Simulation summary

- MoReSe₄ in Cm: DFT (LDA) density of states within about 0.2 eV of the Fermi level 0.411 states/eV per atom
- GeSiZr in F222: DFT-PBE density of states within about 0.2 eV of the Fermi level 0.342 states/eV per atom
- Ru2PtIrSi4 in Pm: DFT-PBEsol density of states within about 0.2 eV of the Fermi level 0.249 states/eV per atom
- Co₂Si in P6̄2m, under 5 GPa pressure: DFT-r2SCAN density of states within about 0.2 eV of the Fermi level 0.200 states/eV per atom, spin polarisation near the Fermi level 3.89 %, largest spin moment on one atom 1.384 μB
- ReS₂Se₂W, isolated sheet: WC density of states within about 0.2 eV of the Fermi level 0.451 states/eV per atom
- AsCr₂P in P6̄m2: DFT-PBE density of states within about 0.2 eV of the Fermi level 0.650 states/eV per atom, spin polarisation near the Fermi level 24.40 %, largest spin moment on one atom 2.252 μB
- C₂MoSi in P3m1: DFT-PBE density of states within about 0.2 eV of the Fermi level 0.452 states/eV per atom
- FeMn₄Ni₅ in P4/mmm: DFT-r2SCAN density of states within about 0.2 eV of the Fermi level 0.511 states/eV per atom, spin polarisation near the Fermi level -49.75 %, largest spin moment on one atom 3.666 μB